LaPdSn in P6̄m2, hexagonal by DFT (PBEsol) => volume 24.2 Å3/atom
MgAs2 in I4122 by HSE12s => bulk modulus B0 42 GPa
Ga2Al3PSb4 in R3m, +4.5% shear strain between [0001] and [11-20] by r2SCAN meta-GGA => mean nearest-neighbor separation 2.560 Å, minimum first-shell coordination distance d_min of P 2.381 Å, longest P bond length in the first coordination shell 2.561 Å
Co₂NiAl₃ in C2/m, monoclinic, -1.5% equibiaxial strain in (001) by r2SCAN+rVV10 => density of states N(E) averaged over approximately EF ± 0.2 eV 0.393 states/eV per atom, energy relative to the unstrained structure 4.757 meV/atom, average in-plane stress (tensile positive) -4.412 GPa
HfAgCu in I4mm, tetragonal by HSE06 hybrid DFT => modulus of rigidity (Hill average) 35.35 GPa, Hill-averaged Young's modulus 97.11 GPa, elastic constant C11 144.1 GPa, elastic constant C12 137.0 GPa, elastic constant C13 98.92 GPa, elastic constant C33 195.7 GPa
Si₅C₃Ge₂ in Imm2, orthorhombic by optB88-vdW (remark: doubtful: it includes the strain energy of another functional's geometry) => E_form 0.16 eV atom⁻¹
CaAlF₆ in Fm3̄m, cubic, uniaxially strained by -0.75% along [111] by vdW-DF3-opt1 => density of states N(E) averaged over approximately EF ± 0.2 eV 1.356 states/eV per atom, energy relative to the unstrained structure 0.049 meV/atom, applied uniaxial stress (σ > 0 for tension) -0.131 GPa
ordered Zr₀.₅Ti₀.₅Ir₃ in P4/mmm, tetragonal by HSE06 hybrid DFT (remark: doubtful: it includes the strain energy of another functional's geometry) => E_form -0.87 eV atom⁻¹